[MACE-MPA-0 (machine-learned potential)] HfTiGe2 in Amm2 (remark: doubtful): energy of formation = -0.5 eV/atom
[DFT-LDA] orthorhombic Ru3CaSr2O9 in Cmmm: energy of formation = -2.2 eV/atom
[GGA-PBE] rhombohedral PbGeTe2 in R3m (remark: doubtful: it includes the strain energy of another functional's geometry): energy of formation = -0.2 eV/atom
[DFT-LDA] orthorhombic AlGaInP3 in Imm2: energy of formation = -0.4 eV/atom
[SevenNet-0 (machine-learned potential)] YGe2SbTe5 in P3m1, P3m1 order with 30% unlike pairs (remark: doubtful: it includes the strain energy of another functional's geometry): energy of formation = -0.5 eV/atom
[DFT-LDA] orthorhombic InB6N7 in Fmm2 (remark: doubtful: it includes the strain energy of another functional's geometry): energy of formation = -1.1 eV/atom
[rev-vdW-DF2] Ge2GaSbTe5 in Cm (remark: doubtful: this method may have relaxed the cell to another structure than the given one): energy of formation = -0.1 eV/atom
[r2SCAN meta-GGA] rhombohedral Al2YSc2N5 in R-3m (remark: doubtful: it includes the strain energy of another functional's geometry): energy of formation = -1.7 eV/atom